| crystal | symmetry | case | functional | remark | result |
|---|---|---|---|---|---|
| homogeneous gas-phase abstraction Rh(η5-C5H4Et)(CO)2 + NH₂ → Rh(cyclo[C(CH₂CH₂)CHCHCHCH])(CO)₂ + NH₃ | - | - | transition-state theory with Eckart tunneling on PW6B95-D3(BJ)//ωB97X-D3(BJ) | not checked against measurements | log₁₀[k∞(100 °C)/(cm³ molec⁻¹ s⁻¹)] -16.4; log₁₀[k∞(200 °C)/(cm³ molec⁻¹ s⁻¹)] -15.9; log₁₀[k∞(300 °C)/(cm³ molec⁻¹ s⁻¹)] -15.6; log₁₀[k∞(400 °C)/(cm³ molec⁻¹ s⁻¹)] -15.2 |
| ZrB₂ | P6/mmm, hexagonal | V_B–O complex, O next to 1 B, including the vacancy's formation, O taken from O2 gas, removed B referred to the pure element | RPBE on rescaled r²SCAN geometries | not checked against measurements | energy of solution ΔE_sol (ZPE not included) 1.82 eV; zero-point-corrected dissolution energy (zero-point term from r²SCAN) 1.86 eV |
| wurtzite-phase Al₀.₆₇Sc₀.₃₃N(0001) layer between two tungsten (110) contacts held at the same potential | - | 8 cation planes thick, ordered alloy with zigzag chains of the rarer cation, bcc W strained to fit the film, abrupt single-domain model, with 1/3 N added for each outermost cation at its top interface | r²SCAN+rVV10 | not checked against measurements; such voltages were far off in lab checks, mostly with the wrong sign | built-in bias from the top-minus-bottom electron barrier difference at zero electric displacement 0.19 V |
| MFM capacitor at 0 V (ferroelectric: tetragonal P4mm PbZr₀.₅Ti₀.₅O₃ (001), both electrodes: Ag (001)) | - | 16 cation planes thick, ending in (Zr,Ti)O2 below and PbO above, ordered alloy, fcc Ag strained to fit the film, single domain | RPBE on r²SCAN+rVV10 geometries | not checked against measurements; an interface reacted | ΔE (Pup state minus P_down state) -1.45 J m⁻² |